cubic BN (F-43m) with O/(O+N) = 1.56% (1.3×10²¹ cm⁻³) (neutral dopants in a periodic supercell, undoped r2SCAN lattice parameters, without SOC) was studied in LAK on r²SCAN geometries (remark: not checked against measurements), where its shift of the valence band edge on doping (aligned at the host's cores) equals -0.053 eV, its spectral weight kept by the valence band edge equals 98 %, its share of the valence band edge on O equals 0.6 %, its shift of the conduction band edge on doping (aligned at the host's cores) equals -0.111 eV, its spectral weight kept by the conduction band edge equals 97 % and its share of the conduction band edge on O equals 2.0 %.

Within r²SCAN on r²SCAN+rVV10 geometries, 2H-MoTe₂ (space group P63/mmc) with Os replacing 4.17% of the Mo atoms (5.4×10²⁰ cm⁻³) (bulk layered material, dopants in the neutral charge state, periodically repeated, pristine-host r2SCAN+rVV10 cell, C2v (mm2) point symmetry at the dopant site, without SOC) (remark: not checked against measurements) is found to have a shift of the valence band edge on doping (aligned at the host's cores) of -0.052 eV, a spectral weight kept by the valence band edge of 90 %, a share of the valence band edge on Os of 3.4 %, a shift of the conduction band edge on doping (aligned at the host's cores) of -0.001 eV, a spectral weight kept by the conduction band edge of 73 % and a share of the conduction band edge on Os of 4.2 %.